DFT results

BrHgMgSb in No. 160 by DFT-PBEsol -> formation energy -0.34 eV atom⁻¹